crystal; symmetry; system; theory; remark; result
gas-phase reaction AlMeCl2(NH2Me) → AlMeCl2 + MeNH2; -; -; a collision-limit estimate on r2SCAN-D4//PBE0-D3(BJ); not checked against measurements; "log₁₀ of the upper-bound high-pressure-limit rate coefficient in s⁻¹ at 200 °C 1.6; log₁₀ of the upper-bound high-pressure-limit rate coefficient in s⁻¹ at 300 °C 4.4; log₁₀ of the upper-bound high-pressure-limit rate coefficient in s⁻¹ at 400 °C 6.4"
otherwise clean Si(001)-2×1, with one Ge atom just under the site; -; reaction H* + H* → H2(g) (recombinative desorption) at the two atoms of one dimer (Si-H and Si-H), 2.36 nm² cell; rev-vdW-DF2//r2SCAN+rVV10; r2SCAN+rVV10 missed its lab check on barriers; "Ea 2.32 eV; reverse barrier height with respect to the products in their adsorbed state 0.58 eV"
hydrogen-free a-SiOC containing 9 at.% carbon (Si42C10O64 cell); -; reaction Si-O + NH3 → Si-NH2 + H-O of one molecule with one Si-O bond, at one 1.67 Å bond picked for a low transition state, with the attacked Si bonded to 4 O, and the leaving O to 2 Si at an angle of 158° to the bond, in the product; r2SCAN+rVV10; the glass is a bond-switching model; "distance of the departing oxygen atom from the attacked silicon atom 2.87 Å; Si–N distance (attacked atom to the molecule's N) 1.74 Å; d(N_molecule–H_transferred) 1.50 Å; distance between the leaving-group oxygen and the transferring hydrogen 1.03 Å"
Cu2O(100) surface bearing 5.6 bridging OH groups per nm², representing the native oxide of copper; -; "reaction C6H11* + H2O → C6H12O + H* at a full inhibitor layer of 3-hexyne (bound by hexyne + H* → C6H11*; 2.8 per nm²), 1.43 nm² cell"; optB88-vdW//r2SCAN+rVV10; r2SCAN+rVV10 missed its lab check on layers' densities and losses; "reaction energy from the separated reactants to the adsorbed products -0.62 eV; reaction energy including product desorption, relative to the separated reactants 1.58 eV; overall reaction energy, separated reactants to separated products (annealed surface) 0.59 eV; ΔE_des (gaseous product) 2.20 eV"
B-niobium pentoxide; -; niobium-site indium, with the pure elements as reservoirs; rev-vdW-DF2 with HSE06 band edges; not checked against measurements; "defect formation energy E^f for a mid-gap Fermi level 6.14 eV; equilibrium charge state for a mid-gap Fermi level -2 e"
gaseous AlCl(OEt); -; name: chloro(ethoxo)aluminium; ωB97X-D3(BJ); -; "d(Al–Cl) 2.116 Å; d(Al–O) 1.684 Å; Cl–Al–O valence angle 118 degrees"
GaN:Cd (P6₃mc) with [Cd] = 9.2×10²⁰ cm⁻³ (2.08% of Ga sites); -; periodic array of neutral dopants, at the undoped r2SCAN lattice, no spin-orbit coupling; r²SCAN; the same calculation in HSE06 missed its lab check; optical band gap widening 0.025 eV
isolated Mo adatom on clean β-Mo2N(001); -; -; RPBE; "the same calculation in r2SCAN+rVV10 missed its lab check on barriers; the adatom is metastable, as it's lower once it enters or rearranges the surface"; adatom migration barrier for hopping in the most favorable direction 0.596 eV
the transition state of the gas-phase ligand exchange Nb((CH3)3CN)(N(CH3)2)3 + AlH3 → NbH((CH3)3CN)(N(CH3)2)2 + AlH2(N(CH3)2); -; singlet path, step 2 of 2; ωB97X-D3(BJ); -; "absolute value of the imaginary frequency 243 1/cm; r(Nb–Al) for the extra bond linking the two reactants 2.73 Å; Nb-Al Mayer bond order (extra bond between the reactants) 0.27; r(N–Al) for the extra bond linking the two reactants 2.44 Å; N-Al Mayer bond order (extra bond between the reactants) 0.29; total Hirshfeld charge of the reactant 1 fragment 0.17 e"
3C-silicon carbide; -; silicon-site gallium, in its lowest form at each charge; r²SCAN; not checked against measurements; triply degenerate eigenvalue of the elastic dipole tensor (q = -1, EF = Ev, > 0 for dilatation of the crystal) 6.3 eV
amorphous Si2N2O with 1.7 NH2, 3.4 OH and 3.4 NH per nm²; -; full inhibitor layer of (dimethylamino)trimethylsilane (bound by SiMe3(NMe2) + H* → SiC3H9* + C2H7N), 1.18 nm² cell, 2.5 molecules per nm²; rev-vdW-DF2//r2SCAN+rVV10; "r2SCAN+rVV10 missed its lab check on layers' densities and losses; one patch of a glass that a learned potential made; the slab has a lower form"; "mean energy of reaction per molecule -0.66 eV; reaction energy for refilling the vacancy left by the most weakly bound molecule -0.40 eV"
the reaction Ru(EtCp)* + O* → Ru* + cyclo[C(CH2CH3)CHCH(O)CHCH]* on Ru(10-11); -; -; harmonic transition-state theory on r2SCAN+rVV10//rev-vdW-DF2; "the same calculation in rev-vdW-DF2 missed its lab check on barriers; the path may rise further; only an estimate, as no saddle converged"; "log10 of the forward rate coefficient in s⁻¹ per surface site at 200 °C, for unit coverages of the reactants -10.1; log10 of the forward rate coefficient in s⁻¹ per surface site at 300 °C, for unit coverages of the reactants -6.3; log10 of the forward rate coefficient in s⁻¹ per surface site at 400 °C, for unit coverages of the reactants -3.7; log10 of the reverse rate constant in s⁻¹ at 300 °C, per site at unit coverages 4.7"
single Cu adatom at a B-type step on Cu(111) with Co in every other edge site; -; -; transition-state theory on PBEsol; "the same calculation in r2SCAN+rVV10 missed its lab check on barriers; the added element's arrangement is assumed"; "single-path hop rate of a step-attached adatom along the step foot at 25 °C 720000 s⁻¹; single-path hop rate of a step-attached adatom along the step foot at 100 °C 1.5e+07 s⁻¹; single-path hop rate of a step-attached adatom along the step foot at 250 °C 4.5e+08 s⁻¹; single-path hop rate of a step-attached adatom along the step foot at 400 °C 3e+09 s⁻¹"
monoclinic (P21/c) ZrO2 with Si on 6.25% of the cation sites and uncompensated vacancies on 1.56% of the O sites; -; stress-free, one quasi-random Zr30Si2O63 cell; GGA-PBEsol; not checked against measurements; "average clamped static dielectric constant 20.1; direction-averaged optical permittivity 5.31; smallest principal value of εr^S (static) 17.3; intermediate principal value of the clamped static dielectric tensor 20.4; highest principal component of the static clamped-strain permittivity 22.7"
AlCl3 adsorbed on fluorinated anatase TiO2(001), with 4.7 terminal F per nm²; -; coverage 0.78 per nm², intact; r2SCAN+rVV10; the real surface's reconstruction is left out; "net Bader charge of the adsorbate 0.35 e; shift in the local vacuum level above the surface upon adsorption 0.06 eV"
gaseous MoCl3(PMe3); -; name: trichloro(trimethylphosphine)molybdenum; binary-encounter-Bethe (BEB) theory on Hartree-Fock orbitals with an ωB97M-V threshold; "not checked against measurements; Hartree-Fock's electronic state may differ from DFT's; a ground state's spin is unsure"; "total electron-impact ionization cross section Q_ion(8 eV) 0.0900 Å²; total electron-impact ionization cross section Q_ion(10 eV) 0.324 Å²; total electron-impact ionization cross section Q_ion(12 eV) 0.800 Å²; total electron-impact ionization cross section Q_ion(15 eV) 3.49 Å²; total electron-impact ionization cross section Q_ion(20 eV) 9.33 Å²; total electron-impact ionization cross section Q_ion(30 eV) 17.5 Å²"
diamond-cubic Ge; Fd-3m; Te on Ge's site; r²SCAN; -; "number of unpaired spins in charge state +2 0.0; number of unpaired spins in charge state +1 1; number of unpaired spins in charge state 0 0.0; m_loc(Te), q = +1, PAW-sphere projection 0.08 μB"
sapphire (alumina); -; interstitial fluorine, charge -1, no free-carrier scattering, 1e20 defects/cm³, averaged over directions; HSE06 (partly with r2SCAN force constants) + T-matrix and Boltzmann transport; "the same calculation in r2SCAN missed its lab check on dopants that give free carriers; the defect's scattering is probably a little low"; κ_lat at 300 K with defect-induced IFC changes alone (defect mass set to zero) 32.6 W m-1 K-1
splitting of the Si–N linkage of Si(NHSiH3)(OSiH3)(OH)-NHSiH3 (a molecular model of silicon oxynitride) by the F⁻ anion in aqueous media; -; 3 further explicit waters, etchant at 1 mol/L, associative path; r2SCAN-D4/SMD//B3LYP-D4; "this method missed its lab check; ωB97M-V's Si-N barriers are far below those from measured etch rates"; "Gibbs energy of activation at 25 °C taken as the largest increase from the reactants or any preceding minimum 50.8 kJ/mol; log₁₀(k_TST/s⁻¹) per bond (25 °C, [etchant] = 1 M) 3.9"
the gas-phase dissociative ionization e⁻ + NC4H8 → C4H7N⁺ (SMILES C1=NCCC1) + H + 2 e⁻; -; parent molecule: the neutral radical of the pyrrolidino ligand; r2SCAN-D4//ωB97X-D3(BJ); not checked against measurements; thermochemical threshold Eth(0 K) 10.36 eV
bcc Mo(110) / Ti-terminated Mn5Si3-type Ti5Si3(10-10) junction; -; listed from the bottom up, matched at 11:2 surface cells, strained by up to 1.1%, each crystal's close-packed rows turned from the last one's by 8°; LAK + Landauer transport; "the same calculation in r2SCAN missed its lab check on sharp joins of pure metals; an idealized interface"; "specific resistance 3.22 fΩ m²; mean electron reflection probability for incidence from the lower Mo 83.5 %; ⟨R⟩ from the top Ti5Si3 side 34.8 %; area-normalized Landauer conductance 0.1839 ×10¹⁵ S/m²"
aqueous species GeH(SiH3)2–SiH3; -; before any attack on the bond shown by the dash; ωB97M-V/SMD//B3LYP-D4; -; "WBI(Ge–Si_leaving) 0.99; net atomic charge of the germanium centre from intrinsic atomic orbitals -0.13 e; leaving-silicon IAO charge 0.45 e; HOMO level -9.609 eV; lowest unoccupied molecular orbital (LUMO) energy (state may be diffuse) 1.008 eV"
loss of H⁺ and H2O from [CuO(H2O)4]⁺ to give [Cu(OH)3(H2O)] in water; -; -; r2SCAN-D4/SMD//B3LYP-D4 with 12 explicit outer waters; "the same calculation in ωB97M-V/SMD missed its lab check; the method's mean absolute error on like measurements is 2.6 log units"; pK_a at 25 °C -6.8
amorphous HfO2 with 6.7 OH per nm²; -; reaction OH* + imidazole → N2C3H3* + H2O, 1.19 nm² cell, gas at 10 Pa; transition-state theory on optB88-vdW//r2SCAN+rVV10; "r2SCAN+rVV10 missed its lab check on sticking probabilities; an upper limit; one patch of a glass that a learned potential made; other bonds change too; the product can fall back, so it assumes a further step that takes 1 s; with estimated vibrations"; "log10 of the net turnover frequency in s⁻¹ at 150 °C, neglecting competing reactions -6.5; log10 of the net turnover frequency in s⁻¹ at 250 °C, neglecting competing reactions -2.1; log10 of the net turnover frequency in s⁻¹ at 350 °C, neglecting competing reactions -0.8; log10 of the net turnover frequency in s⁻¹ at 450 °C, neglecting competing reactions -0.1"
gas-phase reaction cyclo[CHCHCHCHCHCHCHCH] → cyclo[CCHCHCCHCHCHCH] + H2; -; -; PBE0-D3(BJ); -; "ν‡ (magnitude of the imaginary frequency) 1274 1/cm; C-H bond length in the transition state (breaking bond) 1.583 Å; dTS(H–H) of the forming bond 0.936 Å"
SiH3 adsorbed on Br-precovered Mo(110) with 6.2 Br atoms per nm²; -; 1.12 nm² cell; rev-vdW-DF2; an adsorbed state may be short-lived; "minimum adsorbate–surface Si–Mo distance 2.50 Å; minimum adsorbate–surface H–Mo distance 1.86 Å; maximum Si–H bond distance in the adsorbate 1.69 Å"
amorphous form of Ga2O3; -; "Ga atom (bonded to 4 O; 3.07 Å from the defect) at an O vacancy holding two H (charge +2; as one H on metal and a hydroxyl; the missing O was bonded to 3 Ga; nearest metals Ga at 1.8 Å, Ga at 1.9 Å, Ga at 2.4 Å, Ga at 3.1 Å and Ga at 3.5 Å)"; LAK on r2SCAN geometries; "such values missed their lab check; a learned potential made the glass"; C_Q(⁷¹Ga) 27.2 MHz
the reaction SiHCl3* → SiHCl2* + Cl* on Si-terminated MnP-type RhSi(011) (axes b < a < c); -; -; rev-vdW-DF2; "this method missed its lab check; the path may rise further; only an estimate, as no saddle converged"; "transition-state energy relative to the adsorbed reactant 0.16 eV; ETS relative to the gas-phase reactant -0.34 eV"
zirconium; P6_3/mmc, no. 194; bound vacancy–nitrogen pair, N next to 5 Zr, including the vacancy's formation, N taken from N2 gas; RPBE on rescaled r2SCAN geometries; "not checked against measurements; a site further from the vacancy may bind it more"; "solution energy without ZPE correction -0.85 eV; solution energy including r2SCAN zero-point energy -0.84 eV"
Au on S's site in free-standing monolayer 2H-MoS2; -; -; dielectric-dependent range-separated hybrid r2SCAN; such values missed their lab check; "(+1/0) charge transition level above the VBM 1.22 eV; (+1/0) charge transition level below the CBM 1.53 eV; (+1/0) charge transition level relative to the vacuum level -5.44 eV; (0/-1) charge transition level above the VBM 2.17 eV; (0/-1) charge transition level below the CBM 0.59 eV; (0/-1) charge transition level relative to the vacuum level -4.49 eV"
(Lu, Nb) co-doped monoclinic Hf0.5Zr0.5O2 (P21/c) with 12.5% Lu and 12.5% Nb on the cation sites; -; stress-free, one quasi-random Hf12Zr12Lu4Nb4O64 cell; HSE; not checked against measurements; direction-averaged optical permittivity 4.48
equilibrium in water between reactants [MoO3(OH)]⁻ + C2H6O2 and products [MoO3(C2H5O2)]⁻ + H2O; -; ligand, in any protonation state: ethylene glycol; ωB97M-V/C-PCM//B3LYP-D4 with no outer waters; not checked against measurements, and ωB97M-V/SMD's mean absolute error on binding constants is 8.1 log units; log Keq at 25 °C -1.3